First-principles data

| crystal | symmetry | functional | result |
|---|---|---|---|
| CuBe2F6 | C2/c | r2SCAN+U | shortest Be–F bond length 1.54 angstrom; shortest Cu–F bond length 1.89 angstrom |
| Zr2BiSb | P6_3/mmc, No. 194 | r2SCAN+rVV10 | shortest Zr–Sb bond length 2.86 angstrom; shortest Zr–Bi bond length 3.04 angstrom |
| SrZn2Si2 | P2_1/m, No. 11 | r²SCAN | shortest Zn–Si bond length 2.46 angstrom; shortest Sr–Zn bond length 3.21 angstrom |
| MgAu8Ge2 | C2/m, No. 12 | r²SCAN | shortest Au–Ge bond length 2.56 angstrom; shortest Au–Au distance 2.78 angstrom; shortest Mg–Au bond length 2.84 angstrom |
| Sc6GaSb2 | P-62m, No. 189 | r²SCAN | shortest Sc–Ga bond length 2.76 angstrom; shortest Sc–Sb bond length 2.95 angstrom |
| TbCu3Fe4O12 | Im-3, No. 204 | r2SCAN+U | shortest Cu–O bond length 1.87 angstrom; shortest Fe–O bond length 1.99 angstrom; shortest Tb–O bond length 2.57 angstrom |
| K3Hg2SbO6 | C2/m, No. 12 | r²SCAN | shortest Sb–O bond length 1.94 angstrom; shortest Hg–O bond length 2.08 angstrom; shortest K–O bond length 2.60 angstrom |
| Rb2KCaF5 | P4/mmm, No. 123 | r²SCAN | shortest Ca–F bond length 2.17 angstrom; shortest K–F bond length 2.55 angstrom; shortest Rb–F bond length 2.71 angstrom |
| Pt8Ga | I4/mmm, No. 139 | r²SCAN | shortest Pt–Pt distance 2.72 angstrom; shortest Pt–Ga bond length 2.75 angstrom |
| BaZnSi | P63/mmc | r²SCAN | shortest Zn–Si bond length 2.51 angstrom; shortest Ba–Si bond length 3.51 angstrom; shortest Ba–Zn bond length 3.51 angstrom |
| KCd2Zn2As2P | R-3m, No. 166 | r²SCAN | shortest Zn–As bond length 2.45 angstrom; shortest Cd–As bond length 2.67 angstrom; shortest Cd–P bond length 2.70 angstrom; shortest K–As bond length 3.40 angstrom |
| RbU(PO4)2 | P-3m1, No. 164 | r2SCAN+U | shortest P–O bond length 1.48 angstrom; shortest U–O bond length 2.14 angstrom; shortest Rb–O bond length 3.24 angstrom |
| NiCr2O6 | P-1, No. 2 | r2SCAN+U | shortest Cr–O bond length 1.56 angstrom; shortest Ni–O bond length 1.96 angstrom |
| CrFeB | Ima2, No. 46 | r²SCAN | shortest B–B distance 2.10 angstrom; shortest Cr–B bond length 2.17 angstrom; shortest Fe–B bond length 2.17 angstrom |
| Sr2CmSbO6 | P2_1/c, No. 14 | r²SCAN | shortest Sb–O bond length 2.00 angstrom; minimum Cm–O interatomic distance 2.31 angstrom; shortest Sr–O bond length 2.52 angstrom |
| NaLaScSbO6 | Pc, No. 7 | r²SCAN | shortest Sb–O bond length 1.97 angstrom; shortest Sc–O bond length 2.07 angstrom; shortest La–O bond length 2.41 angstrom; shortest Na–O bond length 2.42 angstrom |
| Ba2MgAl | Cmcm, No. 63 | r²SCAN | shortest Mg–Al bond length 2.90 angstrom; shortest Ba–Ba distance 3.69 angstrom |
| Fr2Ga3 | I4/mmm, No. 139 | r²SCAN | shortest Ga–Ga distance 2.57 angstrom; shortest Fr–Fr distance 3.80 angstrom; shortest Fr–Ga bond length 3.88 angstrom |
| Li2Ba6Pb3(P4O13)2(P2O7)2 | P-1, No. 2 | r²SCAN | shortest P–O bond length 1.49 angstrom; shortest Li–O bond length 1.93 angstrom; shortest Pb–O bond length 2.42 angstrom; shortest Ba–O bond length 2.65 angstrom |
| La2NiCuSi4 | Amm2, No. 38 | r²SCAN | shortest Ni–Si bond length 2.32 angstrom; shortest Cu–Si bond length 2.38 angstrom; shortest La–Si bond length 3.13 angstrom |
| Ca3Sn2S7 | P6_3, No. 173 | r2SCAN+rVV10 | shortest Sn–S bond length 2.36 angstrom; shortest Ca–S bond length 2.80 angstrom |
| CsTlGeF6 | P312, No. 149 | r²SCAN | shortest Ge–F bond length 1.81 angstrom; shortest Tl–F bond length 2.73 angstrom; shortest Cs–F bond length 3.05 angstrom |
| EuHP4O12 | P-1, No. 2 | r²SCAN | shortest H–O bond length 1.00 angstrom; shortest P–O bond length 1.47 angstrom; shortest Eu–O bond length 2.32 angstrom |
| Be4H7Br | Pmn2_1, No. 31 | r²SCAN | shortest Be–H bond length 1.42 angstrom; shortest Be–Br bond length 2.17 angstrom |
| Ba8IrAu2 | C2/m, No. 12 | r2SCAN+rVV10 | shortest Ba–Ir bond length 2.98 angstrom; shortest Ba–Au bond length 3.17 angstrom |
| CePt3Be2 | P6/mmm, No. 191 | r²SCAN | shortest Pt–Be bond length 2.37 angstrom; shortest Ce–Be bond length 3.17 angstrom |
| Ta8Ir | I4/mmm | r²SCAN | shortest Ta–Ir bond length 2.81 angstrom; shortest Ta–Ta distance 2.83 angstrom |
| YPt4Ga2Al | R-3m | r²SCAN | shortest Pt–Al bond length 2.48 angstrom; shortest Pt–Ga bond length 2.49 angstrom; shortest Y–Pt bond length 3.06 angstrom |
| TiNb3Fe8 | R3m | r²SCAN | shortest Fe–Fe distance 2.42 angstrom; shortest Nb–Fe bond length 2.84 angstrom; shortest Ti–Fe bond length 2.84 angstrom |
| Pb3Cd2O8 | C2/m, No. 12 | r²SCAN | shortest Pb–O bond length 2.14 angstrom; shortest Cd–O bond length 2.19 angstrom |
| Rb3Na2GaF9 | P-3m1, No. 164 | r²SCAN | shortest Ga–F bond length 1.90 angstrom; shortest Na–F bond length 2.23 angstrom; shortest Rb–F bond length 2.96 angstrom |
| La4NiZn | P2_1/m, No. 11 | r²SCAN | shortest La–Ni bond length 2.82 angstrom; shortest La–Zn bond length 3.07 angstrom |